HSE06 (partly with r2SCAN force constants) + T-matrix and Boltzmann transport run on w-InN, C-on-N substitution, RTA solution at 300 K, charge-neutral centers with 1 unpaired electron, N_def = 1×10^20 cm^-3 (remark: the same calculation in r2SCAN missed its lab check; leaves out scattering by the defect's spin or reorientation; rough, as its electronic state depends on the k-points) finished: phonon frequency (below which 50% of the heat is carried) = 3.3 THz, phonon mean free path (below which 50% of the heat is carried) = 110 nm